Hf adatom on free-standing O-doped 1H-MoSe<sub>2</sub> monolayer (one upper-face Se replaced by O) by HSE06+rVV10 on r2SCAN+rVV10 geometries (remark: not checked against measurements; from below, a trap on the path costs more to leave; the highest hop lies on one face, not in the crossing; leaving the opening costs more) -> ΔE‡ for downward passage through the sheet, relative to the landing site on the upper face 2.16 eV, energy barrier for penetration through the sheet from below, measured from the landing site 0.03 eV